crystal	space group	case	theory	result
In<sub>3</sub>Te<sub>4</sub>	R-3m	uniaxial strain ∥ [1-100]: -1.5%	HISS+SOC	electronic DOS in a window of about ±0.2 eV centered on the Fermi energy 0.174 states/eV per atom
Li<sub>4</sub>CaP<sub>2</sub>	R-3m	-	rMS-RPBEl	m<sub>e</sub>* 0.44 m_0
Ag2HfAs2	P-3m1	-	r²SCAN	ρ 9.014 g/cc; mean nearest-neighbour distance 2.684 Å; lattice parameter a 4.085 Å; c lattice constant 6.935 Å; Ag-site bond length averaged over the 4 nearest neighbours 2.707 Å
YMnRuSi2	I-4m2	-	HISS	computed E<sub>g</sub> 0.00 eV